Computed values

Compound & Symmetry & Theory & Remark & ΔE relative to P212121 [meV per atom] \\
\hline
fluorite-type silicon(IV) oxide & - & PET-OMAD-S (machine-learned potential) & - & 1127 \\
rutile tellurium(IV) oxide & - & PBE+D3(BJ) & doubtful: it includes the strain energy of another functional's geometry & 216.6 \\
germanium(II) fluoride & #225 & PET-OMat-S (machine-learned potential) & doubtful: it includes the strain energy of another functional's geometry & 160.5 \\